Task: estimate the r2SCAN result for Co2PSi3 (P-4m2).
Answer: Drude plasma energy ħΩ_p 5.29 eV, r.m.s. Fermi speed 7.32 ×10⁵ m/s, figure of merit ρ_0λ 13.7 ×10⁻¹⁶ Ω m², ħω_p,min 5.18 eV, largest principal value of ω_p 5.34 eV and resistivity scaling figure of merit ρλ for the best axis 13.5 ×10⁻¹⁶ Ω m²

Q: What does r²SCAN+rVV10 give for RaS3Sr2 (P-3m1)?
A: The principal EFG component V_zz at the Ra site is -15.9 ×10²¹ V/m², the EFG asymmetry parameter η at the Ra site is 0.00, the principal EFG component V_zz at the Sr site is 1.10 ×10²¹ V/m², the EFG asymmetry parameter η at the Sr site is 0.00, the unsigned quadrupole coupling constant (QCC) of Sr is 8.08 MHz and the highest Sr NQR frequency is 1.35 MHz.